First-principles data

ordered In0.5Al0.5P0.75Sb0.25 in No. 160, +2% biaxial (11-20) strain at constant perpendicular cell length by DFT-r2SCAN (remark: without LO-TO splitting) → highest phonon wavenumber at q = 0 (without LO–TO splitting) 416 cm-1
ordered CdS0.5Se0.5 in No. 141, under 2 GPa pressure by DFT-r2SCAN → lowest zone-center optical phonon frequency (negative if imaginary) 50.87 cm-1
SrNiSO6 in No. 149 by MACE-MPA-0 (machine-learned potential) → mean atomic volume 12.1 Å³ per atom
MnIr3 in No. 221 by DFT-HSE06 → calculated band gap 0.00 eV
Pb3Se2Te in No. 11 by DFT-r2SCAN → lowest zone-center optical phonon frequency (negative if imaginary) 18.05 cm-1
MgAl2SnO6 in No. 146, +1.5% biaxial (0001) strain at constant perpendicular cell length by DFT-HSE06 → calculated band gap 4.90 eV
GeF4 in No. 217, under 4 GPa pressure by HSE06+D3 → calculated min. direct gap 8.125 eV
CdZn3Se3Te in P3m1, +1.5% uniaxial strain along [11-20], other dimensions held by DFT-PBEsol → energy relative to the unstrained structure 1.329 meV/atom, uniaxial stress (+ tensile, − compressive) 1.159 GPa
CoSb2 in No. 140 by HISS → average DOS within approximately ±0.2 eV of the Fermi level 0.628 states/eV per atom
Nb3B4 in Immm by r²SCAN+D3(BJ)-ATM → average DOS within approximately ±0.2 eV of the Fermi level 0.276 states/eV per atom
CdZnGeSe4 in No. 82, -1.2% axial strain in the [100] direction by DD-RSH-CAM → calculated band gap 2.14 eV
LaRh2Cu4 in No. 139 by r²SCAN-L → E_form -0.20 eV per atom
BaCd2 in No. 191 by DFT-r2SCAN (remark: doubtful: it relaxed to a cell whose proportions differ from the given one's by over 8%) → average DOS within approximately ±0.2 eV of the Fermi level 0.872 states/eV per atom, avg. Fermi velocity vF 4.541 10⁵ m/s, isotropic shear modulus μ (Hill approximation) 9.35 GPa, modulus of elasticity (Hill average) 25.15 GPa, c11 53.35 GPa, c12 28.79 GPa
HfSnS2Se2 in No. 8, -4.5% axial strain in the [001] direction by HSE06+D3(BJ) (remark: doubtful) → calculated band gap 0.60 eV
MgIn2SeSTe2 in No. 1 by DFT-PBEsol → polycrystalline P-wave velocity 3.085 km/s, polycrystalline transverse sound velocity 1.693 km/s, Debye temperature from elastic wave velocities 179.8 K
fluorite-type CoSi2 in Fm-3m by DFT-PBEsol → E_form -0.58 eV per atom; vs experimental value: formation enthalpy = -24.6 kcal/mol (298 K)